Calculated properties

glassy InGaZnO$_{4}$, O atom (bonded to 1 In and 3 Zn; 3.00 Å from the defect) at interstitial H (charge -1; as H on metal; nearest metals Zn at 1.7 Å, Zn at 1.7 Å, Ga at 2.2 Å, In at 2.8 Å and In at 3.0 Å) by HSE06 on r2SCAN geometries (remark: such values missed their lab check; a learned potential made the glass; usually not the lowest form at this charge) -> ¹⁷O C_Q -1.12 MHz